First-principles data

## otherwise clean InP(110) surface, reaction Cl* + H* → HCl(g) (recombinative desorption) at two top atoms that face each other across a trough (In-Cl and P-H), 1.47 nm² simulation cell
r2SCAN+rVV10 results
remark: the saddle may be that of another motion
q_Bader of the reacting In atom at the TS: 0.93 e
q_Bader of the reacting P atom at the TS: -0.84 e
q_Bader of the reacting H atom at the TS: 0.32 e
q_Bader of the reacting Cl atom at the TS: -0.29 e

## clean InN(10-10), reaction GeH4(g) → GeH3* + H* (dissociative adsorption; GeH3 goes to the N atom and H to the In atom) at two top atoms that face each other across a trough (bare In and bare N), 1.61 nm² cell
r2SCAN+rVV10 results
q_Bader of the reacting In atom at the TS: 1.46 e
q_Bader of the reacting N atom at the TS: -1.46 e
q_Bader of the reacting Ge atom at the TS: 1.46 e
q_Bader of the reacting H atom at the TS: -0.42 e